{"formula": "MgO", "sg": "Fm-3m", "case": "complex formed by substitutional titanium on the magnesium site and the hydrogen interstitial, +1 charge state, C_3v configuration", "xc": "HSE06 at r2SCAN's lattice", "length of the defect's H-Ti bond [Å]": 1.540}